First-principles data

At the r2SCAN+rVV10 on rev-vdW-DF2 geometries level, one K atom on free-standing monolayer 1H-TaS2 with one Ta vacancy (remark: not checked against measurements; noisy, as this method makes the sheet falsely magnetic) shows an activation energy for penetration of the sheet from the site where it lands of 2.11 eV and a cross-layer diffusion barrier from the global-minimum site of 2.37 eV.
At the rev-vdW-DF2 on r2SCAN+rVV10 geometries level, W on free-standing 1L h-BN with a V_B under +4% biaxial strain (tensile) (remark: not checked against measurements; assumes that the spin changes freely; leaving the opening costs more) shows an activation energy for penetration of the sheet from the site where it lands of 0.44 eV.
According to RPBE on r2SCAN+rVV10 geometries, single Ir atom on unsupported graphene with a six-carbon pore, one hexagon in size, whose 6 pore-edge atoms are substituted by O (remark: not checked against measurements; assumes that the spin changes freely) has an activation energy for penetration of the sheet from the site where it lands of 2.29 eV.
At the rev-vdW-DF2 on r2SCAN+rVV10 geometries level, Ru on free-standing pristine 1L 1H-WSe₂ under +4% biaxial strain (tensile) (remark: not checked against measurements; a trap on the path costs more to leave) shows an activation energy for penetration of the sheet from the site where it lands of 0.26 eV.
According to RPBE on r2SCAN+rVV10 geometries, an isolated Ga atom on unsupported graphene with a tetravacancy centred on one C site, its three neighbours also missing (remark: not checked against measurements) has an activation energy for penetration of the sheet from the site where it lands of 2.78 eV.
At the r2SCAN+rVV10 level, single Cr adatom on a free-standing pristine 1T-PtSe₂ monolayer (remark: not checked against measurements; may not be converged; a trap on the path costs more to leave; assumes that the spin changes freely) shows an activation energy for penetration of the sheet from the site where it lands of 0.65 eV.
At the r2SCAN+rVV10 level, lone niobium atom on a free-standing one-layer 1H-MoS₂ membrane with one vacant S column (two S atoms missing) (remark: not checked against measurements) shows an activation energy for penetration of the sheet from the site where it lands of 3.58 eV.
At the HSE06+rVV10 on r2SCAN+rVV10 geometries level, one Ta atom on a free-standing 1H-WS₂ sheet missing one complete WS_6 trigonal prism (remark: not checked against measurements; the empty opening is metastable; leaving the opening costs more) shows an activation energy for penetration of the sheet from the site where it lands of 0.39 eV.
According to rev-vdW-DF2 on r2SCAN+rVV10 geometries, single Zr adatom on a free-standing h-BN monolayer containing a divacancy (remark: not checked against measurements; an electronic state is unsure; leaving the opening costs more) has an activation energy for penetration of the sheet from the site where it lands of 1.48 eV.
At the r2SCAN+rVV10 level, one Ru atom on free-standing monolayer 1H-MoS2 with one Mo vacancy (remark: not checked against measurements; a trap on the path costs more to leave; leaving the opening costs more) shows an activation energy for penetration of the sheet from the site where it lands of 0.19 eV.
At the rev-vdW-DF2 on r2SCAN+rVV10 geometries level, one Pd atom adsorbed on a freestanding 1H-MoS₂ monolayer bearing one upper-surface V_S, at 4% biaxial tension (remark: not checked against measurements; from below, a trap on the path costs more to leave) shows an activation energy for passing through the sheet from above, starting from the landing site of 4.03 eV and a penetration barrier from below, relative to the landing site of 2.12 eV.
According to r2SCAN+rVV10, Mo on free-standing pristine 1L 1H-WSe₂ under +4% biaxial strain (tensile) (remark: not checked against measurements; may not be converged; a trap on the path costs more to leave; assumes that the spin changes freely) has an activation energy for penetration of the sheet from the site where it lands of 0.28 eV.
At the rev-vdW-DF2 on r2SCAN+rVV10 geometries level, one Y atom on free-standing pristine monolayer 1H-MoSe2 (remark: not checked against measurements; assumes that the spin changes freely) shows an activation energy for penetration of the sheet from the site where it lands of 1.87 eV.
At the HSE06+rVV10 on r2SCAN+rVV10 geometries level, lone sodium adatom on suspended monolayer 1H-MoS₂ with one oxygen dopant replacing an S atom of the upper face (remark: not checked against measurements) shows an activation energy for passing through the sheet from above, starting from the landing site of 7.45 eV and a penetration barrier from below, relative to the landing site of 7.05 eV.
According to HSE06+rVV10 on r2SCAN+rVV10 geometries, one Fe atom on a perfect hexagonal SiO₂ bilayer sheet without a substrate (remark: not checked against measurements) has an activation energy for penetration of the sheet from the site where it lands of 0.56 eV.
According to r2SCAN+rVV10, single Ti atom on freestanding InSe monolayer with one Se vacancy in the top Se layer (remark: not checked against measurements; from below, a trap on the path costs more to leave; leaving the opening costs more) has an activation energy for passing through the sheet from above, starting from the landing site of 0.64 eV and a penetration barrier from below, relative to the landing site of 0.38 eV.
According to RPBE on r2SCAN+rVV10 geometries, single Pb adatom on a free-standing pristine 1T-HfS₂ monolayer (remark: not checked against measurements; may not be converged; assumes that the spin changes freely) has an activation energy for penetration of the sheet from the site where it lands of 4.81 eV.
At the HSE06+rVV10 on r2SCAN+rVV10 geometries level, lone titanium atom on a free-standing one-layer 1H-MoS₂ membrane with one missing S atom in the top face (remark: not checked against measurements; the top is a crossing of two electronic states; assumes that the spin changes freely) shows an activation energy for passing through the sheet from above, starting from the landing site of 4.68 eV and a penetration barrier from below, relative to the landing site of 2.97 eV.
According to RPBE on r2SCAN+rVV10 geometries, one zinc atom on an unsupported, defect-free monolayer of 1H-MoS₂ (remark: not checked against measurements) has an activation energy for penetration of the sheet from the site where it lands of 6.06 eV.
At the rev-vdW-DF2 level, one Au atom on free-standing monolayer 1H-TaS2 with one Ta vacancy (remark: not checked against measurements; a trap on the path costs more to leave; leaving the opening costs more) shows an activation energy for penetration of the sheet from the site where it lands of 0.24 eV.
At the HSE06+rVV10 on r2SCAN+rVV10 geometries level, single Ti atom on freestanding monolayer 1H-WS₂ with one W and three adjacent S atoms removed from the upper face (remark: not checked against measurements; leaving the opening costs more) shows an activation energy for passing through the sheet from above, starting from the landing site of 0.07 eV, a penetration barrier from below, relative to the landing site of 0.10 eV and a cross-layer diffusion barrier from the global-minimum site of 0.16 eV.
At the RPBE on r2SCAN+rVV10 geometries level, lone rhodium atom on a free-standing one-layer 1H-MoS₂ membrane with a top-side S vacancy dimer (remark: not checked against measurements) shows an activation energy for passing through the sheet from above, starting from the landing site of 3.19 eV and a penetration barrier from below, relative to the landing site of 1.70 eV.
According to HSE06+rVV10 on r2SCAN+rVV10 geometries, lone bismuth atom on a free-standing one-layer 1H-MoS₂ membrane with a top-side S vacancy dimer (remark: not checked against measurements) has an activation energy for passing through the sheet from above, starting from the landing site of 6.73 eV and a penetration barrier from below, relative to the landing site of 3.97 eV.
According to r2SCAN+rVV10, Al adatom on freestanding h-BN (monolayer) with a four-atom pore, made by removing one N and its three neighbours, with each of the 6 rim atoms capped by a single H (remark: not checked against measurements) has an activation energy for penetration of the sheet from the site where it lands of 0.97 eV.
According to r2SCAN+rVV10, one antimony atom on an unsupported, defect-free monolayer of 1H-MoS₂ (remark: not checked against measurements) has an activation energy for penetration of the sheet from the site where it lands of 6.15 eV.
At the RPBE on r2SCAN+rVV10 geometries level, single Al atom on freestanding pristine monolayer GaS (remark: not checked against measurements) shows an activation energy for penetration of the sheet from the site where it lands of 1.63 eV.
According to r2SCAN+rVV10, one Zn atom on free-standing graphene with a 21.8° tilt boundary of pentagons and heptagons (remark: not checked against measurements) has an activation energy for penetration of the sheet from the site where it lands of 6.96 eV.
At the r2SCAN+rVV10 level, one V adatom on free-standing monolayer h-BN with a four-atom hole (one N and its three neighbours) whose 6 rim atoms are replaced by O (remark: not checked against measurements; assumes that the spin changes freely) shows an activation energy for penetration of the sheet from the site where it lands of 0.15 eV.
According to RPBE on r2SCAN+rVV10 geometries, one Mo atom on free-standing graphene with a trivacancy (remark: not checked against measurements; may not be converged; leaving the opening costs more) has an activation energy for penetration of the sheet from the site where it lands of 0.42 eV.
According to rev-vdW-DF2 on r2SCAN+rVV10 geometries, one Pd atom on free-standing monolayer 1H-MoTe2 with O in place of one Te of the upper face (remark: not checked against measurements) has an activation energy for passing through the sheet from above, starting from the landing site of 1.23 eV and a penetration barrier from below, relative to the landing site of 1.42 eV.
According to r2SCAN+rVV10, one Au atom on a free-standing 1H-WSe₂ sheet missing one complete WSe_6 trigonal prism (remark: not checked against measurements; the empty opening is metastable; the atom falls into the opening, which then holds it; leaving the opening costs more) has an activation energy for penetration of the sheet from the site where it lands of 0.00 eV.
At the r2SCAN+rVV10 level, single V atom on free-standing ML 1T-HfSe₂ with a top-bottom Se vacancy pair at the shortest possible separation (remark: not checked against measurements; the top is a crossing of two electronic states; the empty opening is metastable; assumes that the spin changes freely) shows an activation energy for penetration of the sheet from the site where it lands of 1.13 eV and a cross-layer diffusion barrier from the global-minimum site of 1.33 eV.